At the PBEsol level, a neutral W vacancy (next to 2 Mo, 1 Nb and 5 W) in Mo2NbW5 (C2/m) (24-atom cell, chemical potentials of the pure elements) shows a formation energy of 3.92 eV.
At the PBEsol level, a neutral Ge-on-Au antisite defect (site 2 of 3) in AgAu4Ge3La2 (P-4m2) (30-atom cell, chemical potentials of the pure elements) shows a formation energy of 0.59 eV.
According to OFR2, a neutral Se vacancy (next to 6 Mg) in Mg2Pb5S5Se2 (Cm) (42-atom cell, chemical potentials of the pure elements) (remark: doubtful: it includes the strain energy of another functional's geometry) has a formation energy of 3.13 eV.
According to r²SCAN, a neutral Zr-on-Pt antisite defect (next to 3 Se and 3 Te) in PtSe2Te2Zr (P3m1) (36-atom cell, chemical potentials of the pure elements) (remark: doubtful: it includes the strain energy of another functional's geometry) has a formation energy of -1.44 eV.
According to PBEsol, a neutral Mg vacancy in CsRbMg2Sb2 (P4mm) (24-atom cell, from the pure elements) (remark: doubtful) has a formation energy of 2.53 eV.
At the PET-OMat-S (machine-learned potential) level, a neutral Ru vacancy in Ba3O7Ru2 (I4/mmm) (24-atom cell, chemical potentials of the pure elements) shows a formation energy of 2.32 eV.
According to PBEsol, a neutral Ge-on-Si antisite defect (site 2 of 5) in GeMoSi7W3 (Imm2) (36-atom cell, chemical potentials of the pure elements) has a formation energy of 0.72 eV.
According to SCAN+rVV10, a neutral F vacancy in AgBiCu2F8 (I422) (24-atom cell, chemical potentials of the pure elements) (remark: doubtful: it includes the strain energy of another functional's geometry) has a formation energy of 4.00 eV.